Task: estimate the r2SCAN+rVV10 result for one K atom on free-standing monolayer 1T-HfSe2 with one Se vacancy in the upper face (where it lands from above).
Answer: shortest K-Se distance 3.83 Å